Computed values

Task: estimate the rev-vdW-DF2 result for Ru(acac)3 on Ru(0001) precovered with 5.0 × 10¹⁴ O atoms/cm² (1.59 nm² cell, acac: acetylacetonate).
Answer: sum of net atomic Bader charges over the adsorbate -0.73 e, change in surface work function after adsorption -1.50 eV and ω$_{max}$ of the adsorbate (harmonic) 3107 cm⁻¹

Q: What does ωB97M-V//r2SCAN+rVV10 give for the reaction [CH3S]* + HfCp(NMe2)3 → NMe2* + [CH3S]Hf(C5H5)(NMe2)2 (HfCp(NMe2)3 = (cyclopentadienyl)tris(dimethylamido)hafnium) at a full inhibitor layer of methanethiol (bound by MeSH + OH* → CH3S* + H2O; 3.3 per nm²) on a-HfO$_2$ (6.7 OH/nm²) (cell footprint 1.19 nm²) (remark: not checked against measurements; one patch of a glass that a learned potential made)?
A: The E(adsorbed products) − E(separated reactants) is -1.13 eV and the overall energy change of reaction from isolated reactants to isolated products is -0.11 eV.